Simulation summary

| Formula | Space group | System | Method | Remark | Ionization potential [eV] | experimental value |
|---|---|---|---|---|---|---|
| (110) tetragonal silicon disulfide surface | - | t_film = 11.4 Å | PBE | - | 6.72 | - |
| Hg₂ZnTe₃ | - | thin (010)-oriented layer, roughly 13 Å in thickness, a {110} face of the cubic parent, outermost tellurium substituted with sulfur | r2SCAN+D3(BJ)-ATM | - | 5.19 | - |
| (010) orthorhombic ordered Hf₀.₅Zr₀.₅O₂ surface | No. 59 | t_film = 5.4 Å | HSE06@PBE | - | 6.07 | - |
| (100) tetragonal MgHg₂Te₃ surface | No. 119 | t_film = 4.6 Å | r²SCAN | - | 5.49 | - |
| (010) orthorhombic Cd₂ZnSeTe₂ surface | No. 44 | t_film = 6.6 Å | PBE0@PBE | - | 6.04 | - |
| RbAuS | - | thin (100)-oriented layer, thickness t ≈ 10 Å | HSE06 | - | 4.83 | - |
| (110) orthorhombic NaGe₂N₃ surface | No. 36 | t_film = 15.1 Å | PBE | - | 4.64 | - |
| PbSb2O6 | P-31m | (11-20) surface, 10.8 Å film | HSE06 | - | 8.14 | - |
| (100) monoclinic Mg₃Zn₂HgO₆ surface | No. 5 | t_film = 14.7 Å | PBE0+D4 | - | 7.30 | - |
| ScBiSSeTe | - | sheet | PBEsol | doubtful | 5.51 | - |
| (111) vacancy-ordered double perovskite cesium hafnium chloride surface | - | t_film = 11.9 Å | optB88-vdW | - | 7.04 | - |
| (112̄0) rhombohedral ordered Mg₀.₅Zn₀.₅O surface | No. 160 | t_film = 6.5 Å | PBE | - | 5.60 | - |
| YCl3 | C2/m | sheet, 1 layer | r2SCAN+D3(BJ) | - | 8.75 | - |
| (100) orthorhombic ordered In₀.₂Al₀.₈Sb surface | No. 44 | t_film = 8.9 Å | PBE | - | 4.82 | - |
| karrooite (magnesium dititanate) | - | (001) surface, t_film = 5.1 Å | r2SCAN+rVV10 | - | 6.33 | - |
| ordered SnSe₁.₂₅S₀.₇₅ | - | ultrathin sheet | LDA | - | 6.30 | - |
| HfTiO4 | C2/m | (001) surface, 14.5 Å film | rev-vdW-DF2 | - | 7.10 | - |
| (112̄0) rhombohedral ScAlSb₂ surface | No. 160 | t_film = 8.9 Å | PBE | doubtful: the cells may differ in a second way, such as a distortion that only some of them made, so their differences needn't come from the stated change | 4.99 | - |
| (100) orthorhombic HfSnO₄ surface | No. 65 | t_film = 6.7 Å | PBE | - | 7.69 | - |
| SiGeO4 | Cmmm | (100) surface, 9.2 Å film | PBE0@PBE | - | 9.61 | - |
| (112̄0) trigonal MgZnSSe surface | No. 156 | t_film = 4.1 Å | SCAN | - | 6.61 | - |
| (112̄0) trigonal In₃AsSb₂ surface | No. 156 | t_film = 6.8 Å | LDA | - | 4.83 | - |
| GeBiInTe₄ | - | ultrathin sheet, +1% in-plane biaxial strain | PBE | doubtful | 5.02 | - |
| (110) zinc blende magnesium selenide surface | - | t_film = 8.4 Å | rSCAN | - | 6.57 | - |
| (112̄0) 2H-AuAlO₂ surface | No. 194 | t_film = 4.4 Å | AM05 | - | 5.10 | - |
| Si2GeSn | P3m1 | (11-20) surface, 6.1 Å film, hydrogen-capped | PBE | - | 5.03 | - |
| (110) cubic aluminum nitride surface | No. 216 | t_film = 4.6 Å | LDA | - | 5.29 | AlN (P63mc): ionisation energy = 9.5 eV (air-exposed epitaxial film, unchanged after sputter and anneal, synchrotron ARUPS) |
| BiSbSeTe2 | - | sheet | PBE+D3(BJ) | - | 5.17 | - |
| monoclinic ZrSnS₄ | No. 10 | ultrathin sheet, 1 monolayer | r2SCAN+D3(BJ) | - | 6.91 | - |
| orthorhombic Ta₂O₅ (tantalum pentoxide) | No. 65 | (010) surface, t_film = 6.6 Å | WC | - | 5.68 | - |
| (010) monoclinic ordered In₀.₇₅Ga₀.₂₅N surface | No. 8 | t_film = 3.4 Å | optB88-vdW | - | 5.45 | - |
| (100) β-gallium oxide surface | - | t_film = 11.9 Å | PBEsol | - | 7.07 | - |